Compound & Symmetry & Case & Theory & Remark & net reaction energy per atom removed [eV] \\
\hline
bulk crystalline SnF4 & I4/mmm & etch reaction SnF4(s) + 4 Htfac(g) → Sn(tfac)4(g) + 4 HF(g) (tfac = trifluoroacetylacetonate) & r2SCAN+rVV10 & - & 1.99 \\
bulk NiO & Fm-3m & etch reaction NiO(s) + 2 HCl(g) + 2 PMe3(g) → NiCl2(PMe3)2(g) + H2O(g) & ωB97M-V//r2SCAN+rVV10 & only r2SCAN+rVV10 has a lab check's verdict; another spin state is close in energy & -1.82 \\
α-AlF3(01-12) at its fivefold site & - & reaction Al* + 3 F* + 3 Htfac(g) → Al vacancy + Al(tfac)3(g) + 3 HF(g) (tfac = trifluoroacetylacetonate) at a top Al atom (originally bonded to 5 F), 1.92 nm² cell & r2SCAN+rVV10 & this method missed its lab check on which materials etch & 4.34 \\
bulk crystalline Al2O3 & R-3c & etch reaction 1/2 Al2O3(s) + 3 HCl(g) + THF(g) → AlCl3(THF)(g) + 1.5 H2O(g) & ωB97M-V//r2SCAN+rVV10 & only r2SCAN+rVV10 has a lab check's verdict & -0.06 \\
fluorinated bixbyite In2O3(111) with 3.4 F/nm² & - & reaction In* + 3 F* + 2 N2H4(g) → In vacancy + InF3(N2H4)2(g) at a top In atom (originally bonded to 3 O and 3 F), 1.78 nm² cell & ωB97M-V//r2SCAN+rVV10 & not checked against measurements & 3.87 \\
5-coordinated surface site of CrF3 (01-12) & - & reaction Cr* + 3 F* + 3 Hacac(g) → Cr vacancy + Cr(acac)3(g) + 3 HF(g) at a top Cr atom (originally bonded to 5 F), 1.27 nm² cell & r2SCAN+rVV10 & this method missed its lab check on which materials etch; includes a rearrangement of the surface & 3.76 \\
δ-ZnCl2 (100) slab & - & reaction Zn* + 2 Cl* + 2 SMe2(g) → Zn vacancy + ZnCl2(SMe2)2(g) at a top Zn atom (originally bonded to 4 Cl), 1.82 nm² cell & rev-vdW-DF2//r2SCAN+rVV10 & not checked against measurements & 0.73 \\
CdF2(111) & - & reaction Cd* + 2 F* + SiI4(g) → Cd vacancy + CdFI(g) + SiFI3(g) at a top Cd atom (originally bonded to 7 F), 1.50 nm² cell & rev-vdW-DF2//r2SCAN+rVV10 & r2SCAN+rVV10 missed its lab check on which materials etch & 2.08 \\
fluorinated monoclinic ZrO2(-111), with 18.0 F per nm² & - & reaction Zr* + 4 F* + 4 Zn(C2H5)2(g) → Zr vacancy + Zr(C2H5)4(g) + 4 ZnF(C2H5)(g) at a top Zr atom (originally bonded to 6 F; already out on the surface, 6.4 Å from its lattice site), in a rebuilt form of the surface, 1.33 nm² cell & RPBE//r2SCAN+rVV10 & r2SCAN+rVV10 missed its lab check on which materials etch; the surface has many rebuilt forms, and lower ones may exist; the surface is metastable, as it has a lower form & 6.12 \\
bulk PdCl2 & Pnnm & etch reaction PdCl2(s) + 2 PEt3(g) → PdCl2(PEt3)2(g) & rev-vdW-DF2//r2SCAN+rVV10 & only r2SCAN+rVV10 has a lab check's verdict & -2.32 \\
InF3(01-12) slab & - & reaction In* + 3 F* + CH3SH(g) → In vacancy + InF2(SCH3)(g) + HF(g) at a top In atom (originally bonded to 6 F), 1.17 nm² cell & rev-vdW-DF2//r2SCAN+rVV10 & r2SCAN+rVV10 missed its lab check on which materials etch & 3.76 \\
MgF2(110) slab & - & reaction Mg* + 2 F* + 2 H(Me2amd)(g) → Mg vacancy + Mg(Me2amd)2(g) + 2 HF(g) (Me2amd = N,N'-dimethylacetamidinate) at a top Mg atom (originally bonded to 5 F), 1.58 nm² cell & r2SCAN+rVV10 & this method missed its lab check on which materials etch & 6.37 \\